| Formula | System | Method | Remark | Shortest bond length Si-N [Å] | Longest bond length Si-N [Å] | Bond length Si-Cl (to the adsorbate) [Å] |
|---|---|---|---|---|---|---|
| clean β-Si3N4(10-10) surface | surface Si atom (bonded to 3 N, and to Cl of the adsorbate; 0.4 Å above the adsorbate-free surface's top heavy atom) beside reacted SiMe3Cl (split into C3H9Si (on N) and Cl (on Si)), θ = 0.76 nm⁻² | r²SCAN+rVV10 | other products may be lower | 1.69 | 1.75 | 2.05 |